Calculated properties

According to r²SCAN+SOC, Au4AgSn3 (Pmm2) has an average volume per atom of 22.0 Å³ per atom.
At the LDA level, the magnesium beryllium zinc sulfide MgBe2ZnS4 (No. 111) shows an average volume per atom of 16.8 Å³ per atom.
According to HSE12s, the rubidium strontium tin telluride Rb2SrSnTe4 (No. 121) has a calculated Eg of 2.00 eV.
According to PBEsol, K2CoO2F (No. 164) (remark: doubtful) has a harmonic mean of the directional hole effective masses of 8.463 m_e.
At the BEEF-vdW level, the Pd-Cu compound Pd4Cu (No. 69) shows a N(E) within ~0.4 eV of EF of 1.527 states/eV per atom.
At the PBEsol level, CsLiHgF6 (P3m1) shows an E_f of -1.75 eV atom⁻¹.
According to LDA+U, CoNiF2Br2 (Pm) has a largest single-site spin moment (m_max) of 2.611 μB.
According to revPBE0, Ba6Se3Te2S (No. 12) has an average volume per atom of 39.1 Å³ per atom.
According to PBEsol, orthorhombic indium vanadate (-1.6% uniaxial strain along [100]) has a calculated Eg of 3.16 eV.
At the PBEsol level, RbBa2O6At (No. 148) (remark: without LO-TO splitting) shows an ω_max(Γ) of 633 cm⁻¹.
At the PBEsol level, the chromium manganese silicide CrMn2Si (No. 225) shows an average volume per atom of 10.6 Å³ per atom.
At the HSE06 level, RbKNaSb (F-43m) shows an average volume per atom of 34.8 Å³ per atom.
At the PBEsol level, Cs2SeF2BrCl3 (No. 42) shows a highest phonon frequency at q = 0 for the cell used in the calculation of 447.9 cm⁻¹.
At the HSE06 level, Sr6As3ICl2 (C2/m) shows a calculated Eg of 2.12 eV.
According to LDA, MoRh2 (Cmcm) has an average volume per atom of 13.7 Å³ per atom.
According to PBEsol, ordered BaSe0.5Te0.5 (No. 166) has a static k value of 13.4.